DFT results

| Compound | Symmetry | System | Functional | Remark | Result |
|---|---|---|---|---|---|
| gas-phase ion-pair formation e⁻ + SiMe3(OAc) → SiMe2(OAc)⁺ + CH3⁻ + e⁻ | - | - | B2GP-PLYP-D3(BJ)//ωB97X-D3(BJ) | not checked against measurements | 0 K thermochemical threshold energy 9.19 eV |
| hydroxylated α-cristobalite SiO2(101) with 4.9 single silanols per nm² | - | reaction O-Zr(C5H5)(NMe2)2* + H → O-Zr(C5H5)(NMe2)* + HNMe2 (ligand's removal by a hydrogen atom; following O-H* + ZrCp(NMe2)3 → O-Zr(C5H5)(NMe2)2* + HNMe2; the grafted Zr is bonded to one O of the surface), 1.63 nm² surface cell | rev-vdW-DF2//r2SCAN+rVV10 | not checked against measurements; the surface has already gained unpaired spins | adsorption energy prior to reaction, negative for binding -0.65 eV |
| bond cleavage in gaseous MoBr4⁻ yielding MoBr3⁻ and a neutral Br atom | - | - | ωB97M-V//ωB97X-D3(BJ) | not checked against measurements | energy change on dissociation at 0 K 2.92 eV |
| amorphous In-Zn oxide (In:Zn = 5:1) | - | O atom (bonded to 3 In and 1 Zn; 3.17 Å from the defect) at an O vacancy holding one H (charge +1; as H on metal; the missing O was bonded to 4 In; nearest metals In at 2.0 Å, In at 2.2 Å, In at 2.8 Å, In at 3.0 Å and In at 3.6 Å) | DFT (r2SCAN) | such values missed their lab check; a learned potential made the glass; the sign means little, as η is near 1 | ¹⁷O QCC (C_Q) 3.93 MHz; quadrupole asymmetry parameter η 0.95 |
| splitting of adsorbed NHNH into adsorbed NHN and one hydrogen adatom on the nitrogen-terminated (10-11) plane of epsilon-phase TaN | - | - | rev-vdW-DF2 | - | N–H distance in the transition state, breaking bond 1.41 Å; imaginary frequency of the transition state (magnitude, rigid slab) 1563 cm-1; q_Bader(ads) at the TS -1.02 e; ZPVE correction to the forward barrier height -0.15 eV |
| non-crystalline In–Ga–Zn oxide with [In]:[Ga]:[Zn] = 1:4:1 | - | O atom (bonded to 2 Ga and 2 Zn; 2.56 Å from the defect) at an O vacancy holding one H (charge +1; as H on metal; the missing O was bonded to 3 Ga; nearest metals Ga at 1.8 Å, Ga at 2.0 Å, Ga at 2.2 Å, Ga at 3.1 Å and Zn at 3.1 Å) | DFT (r2SCAN) | such values missed their lab check; a learned potential made the glass | ¹⁷O QCC (C_Q) -2.36 MHz; quadrupole asymmetry parameter η 0.31 |
| Ga-Zn-O in the amorphous phase (Ga:Zn at. ratio 1:5) | - | O atom (bonded to 1 Ga and 3 Zn; 2.80 Å from the defect) at an O vacancy (charge +2; the missing O was bonded to 1 Ga and 3 Zn; nearest metals Zn at 2.1 Å, Zn at 2.2 Å, Zn at 2.3 Å, Ga at 2.4 Å and Zn at 3.5 Å) | DFT (r2SCAN) | such values missed their lab check; a learned potential made the glass; includes a lasting rearrangement of the glass; the sign means little, as η is near 1 | ¹⁷O QCC (C_Q) 3.43 MHz; quadrupole asymmetry parameter η 1 |
| the Σ9 (221)[1-10] symmetric tilt grain boundary in fcc Ir | - | - | RPBE | the same calculation in r2SCAN missed its lab check | specific grain boundary energy 1.180 J/m2 |
| HfZrO4 | Pc | interstitial H next to interstitial O, polar orthorhombic phase, Hf and Zr in alternate (001) planes, charge +1, at a 3-fold site of O, C1 symmetry | HSE06 at r2SCAN's lattice | - | H–O bond length at the defect 0.966 Å; H···O distance from the defect H atom to the nearest acceptor it points toward 2.118 Å; O-O bond distance at the defect site 1.418 Å |
| initially bare amorphous HfO2, after adsorbing 7.5 HF per nm² | - | 1.20 nm² cell | r2SCAN+rVV10 | a rebuilt layer, which a real surface needn't reach; one patch of a glass that a learned potential made | vacuum level offset between the modified and unmodified surfaces (modified minus unmodified), referenced to the bulk-like region of the slab 0.39 eV |
| bare Mo(110) | - | surface Mo atom (bonded to 10 Mo, and to 2 C of the adsorbate; 0.1 Å above the adsorbate-free surface's top heavy atom) beside reacted hexafluorobutadiene (split into C4F4 (on Mo) and 2 × F (on Mo)), coverage 0.89 per nm² | r2SCAN+rVV10 | other products may be lower | lower end of the Mo–Mo bond-length range 2.68 Å; maximum Mo–Mo bond length 3.15 Å; min. Mo-C bond length (C in adsorbate) 2.16 Å; length of the longest molybdenum–carbon bond to the adsorbed species 2.53 Å |
| α-Al2O3 | R-3c | P on Al's site, charge -1, spin 1/2, about C3 symmetry | hybrid DFT (HSE06) | - | total net spin on aluminum atoms 0.02 electrons; total net spin on oxygen atoms 0.30 electrons; total net spin on phosphorus atoms 0.68 electrons |
| Zn/Zr co-substituted AlN in the layered hexagonal phase, kept flat, with cation-site fractions of 8.33% and 8.33%, respectively | - | zero external stress, random alloy modelled by one Al40Zn4Zr4N48 SQS | r2SCAN+rVV10 | not checked against measurements | lattice constant a 3.337 Å; lattice parameter c 4.267 Å |
| rutile SnO2 | P42/mnm | Ga on Sn's site next to Sb on Sn's site, charge 0, atom: Ga with 6 O at 1.99 to 2.08 Å, part of the defect | HSE06 ΔSCF on r2SCAN geometries | such values missed their lab check, which had only other elements | Ga 2p core-level shift with respect to Ga_Sn in the -1 charge state 0.55 eV |
| polar orthorhombic (Pca21) Hf0.25Zr0.75O2 with Ge on 3.12% of the cation sites | - | stress-free, one quasi-random Zr24Hf7GeO64 cell, single domain, axis 1 the long one and 3 along the polarization as counted from fluorite | DFT (r2SCAN) | not checked against measurements | d33 -1.9 pm/V; d31 -5.3 pm/V; d32 -2.4 pm/V; d15 -5.2 pm/V; d24 9.6 pm/V; thin-film piezoelectric coefficient d33,f along c, substrate-clamped -3.99 pm/V |
| decomposition of adsorbed SiH2OH to adsorbed SiH2 and adsorbed OH on the Ru(10-11) surface | - | - | optB88-vdW//rev-vdW-DF2 | the same calculation in rev-vdW-DF2 missed its lab check; the barrier may be far too high, as the path may not begin at the reactant's lowest pose; no saddle, as the path falls straight to the products | ΔE_max of the proposed path vs. adsorbed reactant 0.91 eV |
| gas-phase reaction HfCp2Cl2 + HF → HfCpFCl2 + CpH | - | - | CCSD(T)//PBE0-D3(BJ) | not checked against measurements; the barrier from the reactants' complex may be much higher | single-step enthalpy of the transition state relative to separated reactants at 298 K 93.0 kJ mol⁻¹ |
| the aqueous equilibrium [Sn(OH)(H2O)5]³⁺ ⇌ [Sn(OH)2(H2O)4]²⁺ + H⁺ | - | - | LC-ωPBE-D3(BJ)/SMD//B3LYP-D4 with no outer waters and a literature proton hydration energy | the same calculation in ωB97M-V/SMD missed its lab check; the method's mean absolute error on like measurements is 4.1 log units | pKa (25 °C) -11.9 |
| polar orthorhombic (Pca21) Hf0.5Zr0.5O2 with Ge on 6.25% of the cation sites | - | (001) layer under equibiaxial strain of -1%, one Hf15Zr15Ge2O64 special quasi-random cell, domain-wall-free switching through Pbcm with oxygen displaced across the cation layers | DFT (PBEsol) | not checked against measurements | polarization switching barrier 150.8 meV per formula unit; energy difference between the reversed and initial states at fixed dopant positions 1.1 meV per formula unit; P_s = ΔP/2 along the c axis 74.7 μC/cm2 |
| tetragonal polymorph of HfO2 (P42/nmc) with titanium replacing 6.25% of the host cations | - | ε_xx = ε_yy = +3% referred to the polar phase's (111) plane, this phase's own lowest-energy orientation, one SQS realization, Hf30Ti2O64 | DFT (PBEsol) | not checked against measurements; the tetragonal cell is distorted, and is tetragonal only on average | shortest pseudocubic lattice parameter 5.055 Å; b_pc (a_pc ≤ b_pc ≤ c_pc) 5.091 Å; longest pseudocubic lattice constant 5.225 Å |
| aqueous cleavage of the Si-O bond of Si(OH)2F-OSiH3 (a cluster model of SiO2) by water (helped by acetic acid) | - | microsolvated by 3 extra waters, 1 mol/L etchant, associative route | ωB97M-V/SMD//B3LYP-D4 | this method missed its lab check | maximum Gibbs energy rise from the reactants or any minimum to a later transition state at 25 °C 52.9 kJ mol⁻¹; decadic logarithm of the Eyring–Polanyi rate per bond in s⁻¹ at 25 °C with etchant at 1 mol dm⁻³ 3.5; base-10 logarithm of the second-order rate constant per bond in L/(mol·s) from the Eyring equation at 25 °C and infinite dilution 3.5 |
| In-Zn-O in the amorphous phase (In:Zn at. ratio 2:1) | - | In atom (bonded to 5 O; 2.97 Å from the defect) at interstitial H (charge -1; as H on metal; nearest metals Zn at 1.6 Å, Zn at 1.7 Å, In at 3.0 Å, Zn at 3.3 Å and In at 3.4 Å) | DFT (r2SCAN) | such values missed their lab check, which had only other elements; a learned potential made the glass; usually not the lowest form at this charge | quadrupole coupling constant C_Q of ¹¹⁵In -234 MHz; quadrupole asymmetry parameter η 0.10 |
| gas-phase reaction Al(CH3CH(CH2)CH3)2Br → AlH(CH3CH(CH2)CH3)Br + CH3C(CH2)CH3 | - | - | rev-vdW-DF2//PBE0-D3(BJ) | the same calculation in ωB97M-V missed its lab check on main-group barriers; the saddle lies below the separated products | enthalpy barrier at 298 K for one step 89.6 kJ mol⁻¹ |
| amorphous In-Ga oxide (In:Ga = 1:1) | - | In atom (bonded to 5 O at 2.08 to 2.19 Å), defect-free, quenched sample 4 | DFT (r2SCAN) | such values missed their lab check, which had only other elements; a learned potential made the glass | quadrupole coupling constant C_Q of ¹¹⁵In 150 MHz; quadrupole asymmetry parameter η 0.25 |
| He–Y pair (neutral atoms, isolated) | - | energies in the center-of-mass system, collision at zero impact parameter, lowest state found | scalar-relativistic MP2 | not checked against measurements | distance of closest approach at 1000 eV 0.2525 Å; distance of closest approach at 3000 eV 0.143 Å |
| reaction Ni(dmap)* → Ni* + dmap* on Ni/Si-terminated NiSi(111) | - | dmap: 1-dimethylamino-2-propoxide | optB88-vdW//rev-vdW-DF2 | this method puts whole depositions too far uphill | reaction energy with each species adsorbed separately 0.33 eV |
| Rh | Fm-3m | P randomly substituted for Rh, c = 12.0/100 per lattice site | DFT (PBEsol) | many defects may have changed form on relaxing | atomic RMSD from ideal lattice sites 0.28 Å; largest principal strain against the perfect crystal at equal volume (in any cell, uncertain by up to 2 points) 1.4 % |
| CH3N(CH2)CH2* dissociation to CH3N(CH)CH2* + H* on the IrAl(110) surface exposing both Al and Ir | - | - | RPBE//rev-vdW-DF2 | not checked against measurements | reaction energy with each species adsorbed separately -0.43 eV |
| stepped Si(001)-(2×1) with rebonded SB steps, H-terminated except at the reaction site | - | reaction P(SiH3)3(g) → P(SiH3)2* + SiH3* (dissociative adsorption) at two neighbouring rebonded atoms at a step's foot (bare Si and bare Si), 4.73 nm² surface cell | r2SCAN+rVV10 | this method missed its lab check on barriers | activation energy from the adsorbed state 0.09 eV; ΔE_TS with reactants at infinite separation as reference -1.43 eV; reverse activation energy 1.44 eV |
| zinc-blende Si0.5Ge0.5 | F-43m | Va_Ge center, ordered alloy, total magnetic moment 2 μB for q = -2 and 1 μB for q = -3 | hybrid DFT (HSE06) | the same atoms are lower as another defect; the spin is unsure; it has rearranged away from the named sites; such values missed their lab check | relaxation energy in charge state -3, from the equilibrium geometry of charge state -2 0.79 eV |
| InGaZnO4 in the amorphous state | - | O atom (bonded to 2 In and 2 Zn; 2.74 Å from the defect) at an O vacancy (charge 0; the missing O was bonded to 1 In and 2 Ga; nearest metals Ga at 1.6 Å, Ga at 1.8 Å, In at 2.3 Å, Zn at 2.9 Å and Zn at 3.0 Å) | HSE06 on r2SCAN geometries | such values missed their lab check; a learned potential made the glass | ¹⁷O QCC (C_Q) -2.80 MHz |
| ZrOsGe | P-62m | r2SCAN structure | r2SCAN+SOC | - | resistivity–mean free path product for transport along a, constant-λ approximation 38.5 ×10⁻¹⁶ Ω m²; (ρ₀λ)_c, constant mean free path 7.40 ×10⁻¹⁶ Ω m²; constant-mean-free-path ρλ (harmonic mean over the three principal axes) 16.0 ×10⁻¹⁶ Ω m² |